Simulation summary

A neutral F interstitial in stishovite (SiO2) (P42/mnm) (24-atom cell) was studied in HSE06@PBE, where its net spin magnetic moment per cell equals 1 Bohr magnetons and its largest on-site spin moment equals 0.383 Bohr magnetons.
Neutral Vac<sub>Zn</sub> (site 1 of 2) in trigonal MgCd<sub>3</sub>Zn<sub>4</sub>O<sub>8</sub> (P3m1, trigonal) (supercell of 32 atoms) was studied in DFT (PBEsol) (remark: doubtful: the moment doesn't fit the electron count, so bands are partly filled on this k-mesh), where its net spin magnetic moment per cell equals 1.81 Bohr magnetons and its largest on-site spin moment equals 0.312 Bohr magnetons.